Computed values

According to r2SCAN+rVV10, Na4CP2O7·2H2O in P-4, No. 81 has a first-neighbor distance r(H–O) of 0.97 Å, a first-neighbor distance r(C–O) of 1.23 Å, a first-neighbor distance r(P–O) of 1.51 Å and a first-neighbor distance r(Na–O) of 2.28 Å.
At the r²SCAN level, Sc6Cu2Au in Immm shows a shortest Cu–Cu bond length of 2.34 Å, a first-neighbor distance r(Sc–Cu) of 2.63 Å and a first-neighbor distance r(Sc–Au) of 2.84 Å.
At the r2SCAN+rVV10 level, LiSc2PaSe6 in R3, No. 146 shows a first-neighbor distance r(Sc–Se) of 2.66 Å, a first-neighbor distance r(Li–Se) of 2.71 Å and a first-neighbor distance r(Pa–Se) of 2.76 Å.
At the r²SCAN level, RhAg2Zn5 in I4/mmm shows a first-neighbor distance r(Rh–Zn) of 2.64 Å, a shortest Zn–Zn bond length of 2.64 Å and a first-neighbor distance r(Ag–Zn) of 2.72 Å.
At the r²SCAN level, SrV2O6 (strontium metavanadate) in P-31m, No. 162 shows a first-neighbor distance r(V–O) of 1.86 Å and a first-neighbor distance r(Sr–O) of 2.54 Å.
According to r²SCAN, MoRhPt2 in I-4m2, No. 119 has a first-neighbor distance r(Mo–Pt) of 2.75 Å and a first-neighbor distance r(Rh–Pt) of 2.75 Å.
According to r²SCAN, Sr3In4 in Immm, No. 71 has a shortest In–In bond length of 2.86 Å and a first-neighbor distance r(Sr–In) of 3.45 Å.
At the r2SCAN+U level, K3Sr2NpO6 in C2/m, No. 12 shows a first-neighbor distance r(Np–O) of 2.17 Å, a first-neighbor distance r(Sr–O) of 2.53 Å and a first-neighbor distance r(K–O) of 2.72 Å.
At the r²SCAN level, Y2Pd5Ga in I4mm shows a first-neighbor distance r(Pd–Ga) of 2.52 Å, a shortest Pd–Pd bond length of 2.80 Å and a first-neighbor distance r(Y–Pd) of 2.90 Å.
According to r²SCAN, BaSrGa2Ge2 in P-3m1 has a first-neighbor distance r(Ga–Ge) of 2.51 Å, a first-neighbor distance r(Sr–Ge) of 3.29 Å and a first-neighbor distance r(Ba–Ga) of 3.41 Å.
At the r2SCAN+U level, CaNiNpO6 in C2/c, No. 15 shows a first-neighbor distance r(Ni–O) of 1.88 Å, a first-neighbor distance r(Np–O) of 1.95 Å and a first-neighbor distance r(Ca–O) of 2.36 Å.
According to r²SCAN, CoRhGa2 in P4/mmm, No. 123 has a first-neighbor distance r(Co–Ga) of 2.56 Å and a first-neighbor distance r(Rh–Ga) of 2.56 Å.
According to r²SCAN, Ta3RuB7 in Cmcm, No. 63 has a shortest B–B bond length of 1.67 Å, a first-neighbor distance r(Ru–B) of 2.21 Å and a first-neighbor distance r(Ta–B) of 2.35 Å.
At the r²SCAN level, MgAu8Al2 in P-1, No. 2 shows a first-neighbor distance r(Au–Al) of 2.57 Å and a first-neighbor distance r(Mg–Au) of 2.81 Å.
According to r²SCAN, CmCoH6 in R-3m, No. 166 has a first-neighbor distance r(Co–H) of 1.51 Å and a dNN(Cm–H) of 2.42 Å.
According to r2SCAN+U, Fe2(HPO3)F2 in Pnma, No. 62 has a first-neighbor distance r(H–P) of 1.39 Å, a first-neighbor distance r(P–O) of 1.53 Å and a first-neighbor distance r(Fe–F) of 2.05 Å.